Computed values

TASK gives defect complex of an oxygen vacancy and an added sulfur atom near the a-HfO2/a-InGaZnO4 heterointerface (5.7 Å deep in a-HfO2, measured from interface 1) (remark: one site in one model; a metastable level in HSE06; the defect moves or rebonds away from this site; includes a wider rearrangement of the stack; the same calculation in HSE06 missed its lab check) a (+1/0) charge transition level above the VBM of amorphous InGaZnO4 of 1.24 eV.
TASK predicts that N on O's site with added H near the interface of amorphous SiO2 on amorphous InGaZnO4 (model 2) (6.4 Å into the amorphous InGaZnO4 from interface 1) (remark: one site in one model; one charge is only metastable; the glass itself may hold the carrier; the same calculation in HSE06 missed its lab check) has a (+2/+1) charge transition level above the VBM of amorphous InGaZnO4 of -0.40 eV.
HISS gives Ti_Al-H complex near the a-Al2O3/a-InGaZnO4 interface (1.3 Å deep in a-Al2O3, measured from interface 1) (remark: one site in one model; one charge is only metastable; the passivant doesn't stay bonded at the defect; its depth differs with its charge; the same calculation in HSE06 missed its lab check) a (+1/0) charge transition level above the VBM of amorphous InGaZnO4 of 5.67 eV.